Formula & Symmetry & System & Functional & Result \\
\hline
Mn4ZnGaC2 & P-6m2, No. 187 & neutral vacant C site, supercell size: 32 atoms & PBEsol & density of states within about 0.4 eV of the Fermi level 0.787 states/eV per atom; spin polarisation near the Fermi level 5.33 %; net spin moment of the cell 27.83 μB; largest spin moment on one atom 1.927 μB \\
Ru2Co3Ni5 & P3m1, No. 156 & Ir substitutional on Co (site 2 of 3), dopant: Ir, 16.7% & AM05 & density of states within about 0.4 eV of the Fermi level 1.263 states/eV per atom; spin polarisation near the Fermi level -37.02 %; net spin moment of the cell 13.57 μB; largest spin moment on one atom 1.831 μB \\
La438 & Fmmm, No. 69 & P substitutional on O (site 1 of 3), substituted fraction x = 1/16 & r²SCAN & density of states within about 0.4 eV of the Fermi level 0.194 states/eV per atom; spin polarisation near the Fermi level -28.56 %; largest spin moment on one atom 0.819 μB \\
Ir8In & I4/mmm, No. 139 & Ni substitutional on Ir (next to 2 In and 10 Ir), substituted fraction x = 1/24 & r²SCAN & density of states within about 0.4 eV of the Fermi level 1.095 states/eV per atom \\
ZrTiNb2N4 & P3m1, No. 156 & P substitutional on N (next to 3 Nb and 3 Ti), substituted fraction x = 1/16 & HSE06 & density of states within about 0.4 eV of the Fermi level 0.216 states/eV per atom \\
Hf4Cu11Ni & Cm & - & PBEsol & density of states within about 0.4 eV of the Fermi level 0.479 states/eV per atom; energy of mixing from HfNi3 and HfCu3 in the Pmmn structure -0.428 meV/atom \\
nickel trialuminide & Pmmm, No. 47 & - & optB88-vdW & density of states within about 0.4 eV of the Fermi level 0.379 states/eV per atom \\
LaPtAs & P-6m2, No. 187 & Ba substitutional on La, substituted fraction x = 1/12 & r²SCAN & density of states within about 0.4 eV of the Fermi level 0.318 states/eV per atom \\